Simulation summary

LDA gives ordered TiS₁.₅Se₀.₅ (Pm) a density of states N(E) averaged over approximately EF ± 0.2 eV of 0.217 states/eV per atom.
vdW-DF3-opt2 gives Ni1 P1 Sb1 Zr2 (P6₃/mmc) a density of states N(E) averaged over approximately EF ± 0.2 eV of 0.597 states/eV per atom.
HSEsol gives Rh3 Tl4 (R-3m) a density of states N(E) averaged over approximately EF ± 0.2 eV of 0.575 states/eV per atom.
r2SCAN predicts that Ir1 Rh1 Sr2 Zn4 (Amm2) has a density of states N(E) averaged over approximately EF ± 0.2 eV of 0.482 states/eV per atom.